Calculated properties

## KSiN5O2 [P21/c]
DFT (r2SCAN) results
theoretical minimum direct band gap: 1.628 eV

## Ta3SBr7 [Cm, no. 8], uniaxial strain ε = -1.5% along [010]
HSE12 results
theoretical minimum direct band gap: 1.920 eV
median optical transition energy: 6.948 eV

## C2H9N11O8 [C2/c, no. 15], at 2 GPa
HSE06+D3(BJ) results
theoretical minimum direct band gap: 4.613 eV
hole conductivity effective mass (directional harmonic mean): 3.534 m_0

## WSe3O12 [C2, no. 5], uniaxial ε_[001] = +2%, ε⊥ = 0
DFT (r2SCAN) results
theoretical minimum direct band gap: 0.263 eV